Computed values

According to r2SCAN+U+rVV10, FeSeCl7 (space group P1, No. 1) has an elastic modulus c11 of 22.9 GPa, an elastic modulus c12 of 9.0 GPa, an elastic modulus c13 of 7.2 GPa, an elastic modulus c22 of 21.8 GPa, an elastic modulus c23 of 7.5 GPa and an elastic modulus c33 of 22.5 GPa. At the r2SCAN level, V5MoRh2 (space group Amm2, No. 38) shows an elastic modulus c11 of 322 GPa, an elastic modulus c12 of 130 GPa, an elastic modulus c13 of 172 GPa, an elastic modulus c22 of 358 GPa, an elastic modulus c23 of 122 GPa and an elastic modulus c33 of 340 GPa. At the r2SCAN level, Ca2Fe2N3 (space group C2/m) shows an elastic modulus c46 of 8.7 GPa. According to r2SCAN, Fe2Pd5Au2 (space group C2/m, No. 12) has an elastic modulus c46 of 5.5 GPa.